First-principles data

At the rev-vdW-DF2 with spin-orbit coupling level, a 5-layer stack of WS2 in AbA CaC BcB AbA BaB stacking (sites lettered from the bottom, anions in capitals) (remark: not checked against measurements) shows an E_CBM at wave vector 0.53 × ΓK w.r.t. the vacuum above the top surface of -4.340 eV, a share of the CBM partial charge density in layer 1 from the bottom of 2 %, a share of the CBM partial charge density in layer 2 from the bottom of 10 %, a share of the CBM partial charge density in layer 3 from the bottom of 30 %, a share of the CBM partial charge density in layer 4 from the bottom of 47 % and a share of the CBM partial charge density in layer 5 from the bottom of 10 %.